Simulation summary

Task: estimate the GGA-PBEsol result for zinc at the germanium position (ZnGe) (9-fold site) in hexagonal BaPd6Ge4 (space group No. 187) (substituted fraction x = 1/12).
Answer: D(E) averaged from about 0.4 eV below to about 0.4 eV above E_F 0.412 states/eV per atom

Q: What does CAM-B3LYP give for monoclinic CsBr2 (space group No. 12)?
A: The cell volume per atom is 49.7 Å³ per atom.

Q: What does r²SCAN give for the (110) facet of tetragonal MgVRu2 (space group No. 123) (8.4 Å slab)?
A: The D(E) averaged from about 0.2 eV below to about 0.2 eV above E_F is 0.760 states/eV per atom.

Q: What does HISS give for the (110) facet of tetragonal Nb3Ag2 (space group No. 139) (7.1 Å slab)?
A: The D(E) averaged from about 0.2 eV below to about 0.2 eV above E_F is 0.540 states/eV per atom.